monoclinic SrMg$_3$SnN$_4$ (Cm, no. 8) by HSE06 hybrid DFT -> shortest distance from Sr to its first shell of neighbours 2.716 Å, longest distance from Sr to its first shell of neighbours 2.716 Å
monoclinic Sr$_2$TaNbO$_7$ (Cm, no. 8) by r2SCAN meta-GGA -> shortest distance from Sr to its first shell of neighbours 2.434 Å, longest distance from Sr to its first shell of neighbours 2.554 Å
BaSr2NiO4 (C2/c) by HSE06 hybrid DFT -> shortest distance from Sr to its first shell of neighbours 2.587 Å, longest distance from Sr to its first shell of neighbours 2.769 Å
SrAl4O7 (C2/c) by r2SCAN meta-GGA -> shortest distance from Sr to its first shell of neighbours 2.525 Å, longest distance from Sr to its first shell of neighbours 2.807 Å
monoclinic SrAl$_4$S$_7$ (C2/c, no. 15) by r2SCAN meta-GGA -> shortest distance from Sr to its first shell of neighbours 2.943 Å, longest distance from Sr to its first shell of neighbours 3.384 Å
monoclinic Sr$_2$CaIn$_3$Bi$_6$ (C2/m, no. 12) by r2SCAN meta-GGA -> shortest distance from Sr to its first shell of neighbours 3.502 Å, longest distance from Sr to its first shell of neighbours 3.609 Å